r2SCAN+D3(BJ)-ATM predicts that ZnHfO3 (space group R-3) (remark: doubtful) has a harmonic mean of the directional hole effective masses of 1.576 m0.
DFT-PBEsol gives NaMgCuF6 (space group P312) (remark: doubtful) a harmonic mean of the directional hole effective masses of 6.917 m0.
DFT-r2SCAN predicts that LaInSeS (space group Pm) has a harmonic mean of the directional hole effective masses of 0.428 m0.
r2SCAN+D3(BJ) predicts that BiInS3 (space group Cmc21) has a harmonic mean of the directional hole effective masses of 0.753 m0.
AM05 predicts that Rb2GeF2Cl4 (space group C2/m) (remark: doubtful) has a harmonic mean of the directional hole effective masses of 1.461 m0.
r2SCAN+SOC predicts that ordered RbCl0.25Br0.75 (space group Pm-3m) has a harmonic mean of the directional hole effective masses of 1.503 m0.
DFT-PBEsol gives Ba2Ag2SeTeF2 (space group P4mm) a harmonic mean of the directional hole effective masses of 0.492 m0, a G_Hill of 22.73 GPa, an aggregate Young's modulus Y (VRH) of 59.52 GPa, an elastic stiffness coefficient c11 of 97.85 GPa and an elastic stiffness coefficient c12 of 29.07 GPa.
TASK gives AuAlSe2 (space group P-4m2) a harmonic mean of the directional hole effective masses of 0.330 m0.
DFT (LDA) gives AgH4MoNSe4 (space group I-4) a harmonic mean of the directional hole effective masses of 1.052 m0.
DFT-r2SCAN predicts that Na2CsNbO4 (space group I-42m) (remark: doubtful) has a harmonic mean of the directional hole effective masses of 2.449 m0.
DFT-PBEsol gives RbK2ReO4 (space group I-4) a harmonic mean of the directional hole effective masses of 4.793 m0, a G_Hill of 14.47 GPa, an aggregate Young's modulus Y (VRH) of 37.73 GPa, an elastic stiffness coefficient c11 of 79.21 GPa and an elastic stiffness coefficient c12 of 26.63 GPa.
DFT-PBEsol predicts that SrPbO2 (space group Pmmn) (remark: doubtful: two programs disagree under PBEsol) has a harmonic mean of the directional hole effective masses of 1.357 m0.
MGGAC gives Y3BiS4Se2 (space group Pm) (remark: doubtful) a harmonic mean of the directional hole effective masses of 1.991 m0.
TM predicts that B5NAs4 (space group Imm2) has a harmonic mean of the directional hole effective masses of 0.240 m0.
DFT-PBEsol gives Cs2KRbAu4Se4 (space group Imm2) a harmonic mean of the directional hole effective masses of 0.769 m0, a highest phonon frequency at q = 0 for the cell used in the calculation of 235.2 cm⁻¹ and a formation energy referenced to the Amm2 phases of CsRbAu2Se2 and CsKAu2Se2 of 0.369 meV atom⁻¹.
MGGAC predicts that RaCd2As2 (space group P-3m1) has a harmonic mean of the directional hole effective masses of 0.203 m0.
optB88-vdW predicts that Cd2GeSiN4 (space group I-4) has a harmonic mean of the directional hole effective masses of 1.099 m0.
DFT-r2SCAN predicts that CdPbTe2 (space group R3m) has a harmonic mean of the directional hole effective masses of 0.561 m0.
DFT (LDA) gives MgSc2O4 (space group R3m) a harmonic mean of the directional hole effective masses of 3.113 m0.
DFT (LDA) gives Mg3CdAt8 (space group I-42m) a harmonic mean of the directional hole effective masses of 1.118 m0 and a formation energy referenced to the P42/nmc phases of MgAt2 and CdAt2 of -0.846 meV atom⁻¹.
MS1 gives GaAl2B2N5 (space group Cm) (remark: doubtful) a harmonic mean of the directional hole effective masses of 0.814 m0.
TASK gives NaZnIrH6 (space group F-43m) a harmonic mean of the directional hole effective masses of 0.873 m0.
AM05 gives Tl2PbI2Cl2 (space group Cm) (remark: doubtful) a harmonic mean of the directional hole effective masses of 1.348 m0.
DFT-PBEsol gives Pb4Mg2S3Se3 (space group C2/m) a harmonic mean of the directional hole effective masses of 0.230 m0.
AM05 predicts that Ba2P2O7 (space group C2/m) has a harmonic mean of the directional hole effective masses of 2.708 m0.
HLE16 predicts that SrAg2Se2 (space group P-3m1) has a harmonic mean of the directional hole effective masses of 0.571 m0.
DFT-r2SCAN gives LiFeBr4 (space group I-4) a harmonic mean of the directional hole effective masses of 1.254 m0 and a largest local spin magnetic moment μ_spin of 3.868 μB.
BEEF-vdW gives Pb5SSe4 (space group I4/mmm) a harmonic mean of the directional hole effective masses of 0.163 m0.
DFT-r2SCAN predicts that Al6P5As (space group C222) has a harmonic mean of the directional hole effective masses of 0.347 m0.
optB88-vdW gives Cs2SeI4 (space group I4/mmm) (remark: doubtful) a harmonic mean of the directional hole effective masses of 4.227 m0.
DFT-PBEsol gives KRuF6 (space group P312) (remark: doubtful) a harmonic mean of the directional hole effective masses of 8.067 m0.
r2SCAN+D3(BJ)-ATM predicts that LuHfSbO6 (space group P312) (remark: doubtful) has a harmonic mean of the directional hole effective masses of 1.537 m0.